Simulation summary

AgCs₂F₄ [Cmce] | BEEF-vdW | unit cell dimension a 14.716 Å | cell parameter along the b axis 6.730 Å | c-axis lattice parameter 6.730 Å
Lu₂O₃ [Ia3̄] | vdW-DF-cx | bulk modulus B 163 GPa; vs experiment: bulk modulus 138.96 GPa (Mn2O3 type, polycrystal, 293 K, isothermal, 96% dense, resonance)